{"compound": "Ag4Ga4Mg3", "space_group": "C2/m", "method": "DFT (r2SCAN)", "interband contribution to ε2 at 0.5 eV": 128, "interband contribution to ε2 at 0.75 eV": 67, "interband contribution to ε2 at 1 eV": 39, "interband contribution to ε2 at 1.25 eV": 26, "interband contribution to ε2 at 1.5 eV": 21, "interband contribution to ε2 at 2 eV": 27}